crystal & symmetry & theory & spin wave stiffness [meV Å²] & exchange stiffness [pJ/m] \\
\hline
orthorhombic ZrFeSi & Pnma, no. 62 & r2SCAN & 593 & 10 \\
YCo4Si2 & P42/mnm & r2SCAN & 451 & 11 \\
Cs2NaHgF6 & Fm-3m & r2SCAN & 386 & 0.86 \\
Pd9PtAu2 & P4/mmm & r2SCAN & 463 & 3.0 \\
NiPtO2 & R-3m & r2SCAN & 885 & 8.3 \\
hexagonal Ta$_{2}$MnSi$_{3}$ & P6$_{3}$/mmc, no. 194 & r2SCAN & 570 & 3.0 \\
CaRuO3 & I4/mcm & r2SCAN & 443 & 6.2 \\
KCo2MnCl8 & R-3 & r2SCAN & 649 & 1.8 \\